Computed values

Compound & Case & Functional & Result \\
\hline
second transition state in the aqueous cleavage of the Si-Si bond of Si(OH)3-Si(GeH3)3 (a cluster model of SiGe) by water & 3 further explicit waters, in pure water, direct path with no adduct; at this point: H transfer & ωB97M-V/SMD//B3LYP-D4 & IAO atomic charge at the Si centre 1.97 e; IAO atomic charge on the departing Si atom -0.25 e \\
the third intermediate in the aqueous cleavage of the Si-Ge bond of Si(GeH3)(OH)2-GeH3 (a cluster model of SiGe) by HF with HCl & 3 further explicit waters, etchant at 1 mol/L, its parts already together, associative path; at this point: with the bond broken and a new group on the center & ωB97M-V/SMD//B3LYP-D4 & IAO atomic charge at the Si centre 1.60 e; IAO atomic charge on the departing Ge atom -0.31 e; WBI(Si–F, new bond) 0.62 \\
the second transition state in the aqueous cleavage of the Si-Ge bond of SiH2(GeH3)-GeH3 (a cluster model of SiGe) by water & 4 further explicit waters, in pure water, direct path with no adduct; at this point: 2 H transfers & ωB97M-V/SMD//B3LYP-D4 & IAO atomic charge at the Si centre 0.88 e; IAO atomic charge on the departing Ge atom -0.12 e \\
third transition state in the aqueous cleavage of the Si-Si bond of Si(OH)-Si at a corner of a ten-atom cage cut from silicon and capped with H, as on a (111) face (a cluster model of silicon) by HF2⁻ with NH4⁺ & 3 further explicit waters, etchant at 1 mol/L, its parts already together, associative path; at this point: 2 H transfers & ωB97M-V/SMD//B3LYP-D4 & IAO atomic charge at the Si centre 1.13 e; IAO atomic charge on the departing Si atom -0.15 e \\